First-principles data

## platinum silicide (PtSi) (space group F-43m, no. 216), at 12 GPa
RPBE results
calculated E_gap: 0.00 eV
observed: PtSi (phase not stated) at ambient pressure: band gap 0 eV (metallic, no gap)

## GaB7N8 (space group Imm2, no. 44), at 0.5 GPa
B3LYP results
calculated E_gap: 2.80 eV

## RbBH8O7 (space group P-1)
r2SCAN+D3(BJ) results
calculated E_gap: 4.48 eV

## In2STe2, two-dimensional structure
HSE03 results
calculated E_gap: 0.00 eV

## Ge2SeTe (space group R-3m)
LDA (VWN) results
remark: doubtful: the gap is so narrow that the bands may be crossed or inverted
calculated E_gap: 0.13 eV

## Ti3HfO8 (space group Pmmm, no. 47), -0.8% uniaxial strain along [010]
PBEsol results
calculated E_gap: 1.83 eV

## hexagonal zinc selenide, +3% biaxial strain in the (0001) plane
WC results
calculated E_gap: 0.84 eV
observed: unstrained ZnSe (wurtzite, P63mc): band gap 2.8 eV (0 K, direct)

## Ba2SrTi3O9 (space group P4mm), -2.4% biaxial strain in the (001) plane
PBEsol results
calculated E_gap: 1.84 eV

## Co2PI (space group P-6m2, no. 187), on the lattice of Mn2PI
r2SCAN results
calculated E_gap: 0.00 eV

## ZnV2O4 (space group I41/amd), +2.4% uniaxial strain along [110], other dimensions held
PBE results
calculated E_gap: 0.00 eV

## spinel cadmium aluminate (space group Fd-3m, no. 227)
r2SCAN results
calculated E_gap: 3.41 eV

## HgCaF2I2 (space group R-3m, no. 166)
PBE results
calculated E_gap: 2.27 eV

## RhCo2Ni (space group Pmm2)
revPBE results
calculated E_gap: 0.00 eV

## Sn2Cu3Ag3 (space group Pm, no. 6), -1% biaxial strain in the (001) plane
PBE results
calculated E_gap: 0.00 eV

## AlCsSeTe (space group Fmmm, no. 69)
GW (G0W0@PBE) results
calculated E_gap: 3.42 eV

## carbon dioxide (CO2) (space group P6_222, no. 180), at 12 GPa
HSE06 results
calculated E_gap: 8.82 eV